orthorhombic SnSr2 (001) surface (Pnma), t_film = 10.0 Å; HSE06 hybrid DFT; calculated minimum direct energy gap: 0.476 eV
tetragonal Al4Ni2PtRu (P4mm), neutral vacant Al site (next to 6 Al, 4 Ni and 4 Pt), 32 atoms per supercell; MS0; electronic density of states near the Fermi level (within about 0.4 eV): 0.354 states/eV per atom